TaMoS4 [P-6m2], neutral Mo vacancy, 24-atom cell by rev-vdW-DF2 => average DOS within approximately ±0.4 eV of the Fermi level 0.691 states/eV per atom
BaGeAs2 [I-42d] by DFT-r2SCAN => elastic tensor component C33 45.30 GPa, elastic tensor component C44 17.32 GPa, Poisson's ratio from the Hill-averaged bulk and shear moduli 0.301, longitudinal sound speed in the polycrystalline material 3.667 km/s, transverse elastic wave velocity in the polycrystal 1.955 km/s, Debye temperature (elastic) 212.8 K
Pt9Cu2In [P4/mmm] by DFT-PBEsol => average DOS within approximately ±0.4 eV of the Fermi level 0.831 states/eV per atom
In6GaSnP6 [P1], close pair by DFT (LDA) (remark: doubtful: it includes the strain energy of another functional's geometry) => defect–defect interaction energy (negative if attractive) -0.848 eV
ZrCl2I2 [P2/c], Se-for-Cl substitution, 1 in every 12 substituted by rVV10 => net spin magnetic moment per cell 1 μB, maximum site-projected spin moment 0.362 μB
Sr2LaTe3 [P-3m1], (11-20) surface, 9.2 Å film by DFT-r2SCAN => average DOS within approximately ±0.2 eV of the Fermi level 0.373 states/eV per atom
Pd8AgGa2 [C2/m], (110) surface plane, 11.4 Å slab by DFT-PBEsol => E_surf 1.78 J m⁻²
LaGaSe2 [Pm], neutral missing Se atom (next to 2 Ga), supercell size: 24 atoms by HSEsol => theoretical largest spacing between adjacent energy levels near the Fermi level 0.637 eV, theoretical energy gap between occupied and unoccupied states 0.637 eV
La2CuAl6Si4 [R-3m], Ca-for-La substitution, 1 in every 8 substituted by optB88-vdW => average DOS within approximately ±0.4 eV of the Fermi level 0.276 states/eV per atom
Mn3Cu4Ge2 [P-62m], (10-10) surface plane, 6.0 Å slab by r²SCAN+rVV10 (remark: doubtful: it includes the strain energy of another functional's geometry) => E_surf 1.53 J m⁻²
Sr4As2Te [I41/amd], Sn-for-As substitution, 1 in every 8 substituted by r²SCAN+D3(BJ)+SOC => theoretical largest spacing between adjacent energy levels near the Fermi level 0.557 eV, theoretical energy gap between occupied and unoccupied states 0.000 eV
alpha-Zn3P2 [P42/nmc], Ti substituting for Zn (site 1 of 3), 1 in 24 by vdW-DF-cx (remark: doubtful: it includes the strain energy of another functional's geometry) => energy of substitution -0.33 eV
Ti4Pd2Si3Ge [Amm2] by DFT-PBEsol => formation energy from the elements -0.82 eV per atom
FePt2Ni2 [R3m], (11-20) surface plane, 8.0 Å slab by r²SCAN+rVV10 => average DOS within approximately ±0.2 eV of the Fermi level 0.762 states/eV per atom, spin polarization P close to the Fermi level -60.73 %, maximum site-projected spin moment 3.284 μB
lanthanum stannate pyrochlore, H-for-O substitution (next to 4 La), 1 in every 28 substituted by DFT-PBEsol (remark: doubtful) => energy of substitution 5.98 eV
V3MnIr4 [Cmmm], Co substituting for Ir (site 2 of 2), 1 in 16 by DFT-PBEsol (remark: doubtful) => average DOS within approximately ±0.4 eV of the Fermi level 0.904 states/eV per atom, spin polarization P close to the Fermi level -0.17 %, net spin magnetic moment per cell 2.216 μB, maximum site-projected spin moment 1.779 μB